DFT results

## aluminum at the (11-24)[1-100] symmetric tilt grain boundary in hcp ruthenium, substituted for Ru where the boundary is most open, one solute atom per 0.65 nm² of grain boundary
r²SCAN results
remark: this method missed its lab check
segregation energy from a substitutional site in bulk Ru (negative if bound): -0.48 eV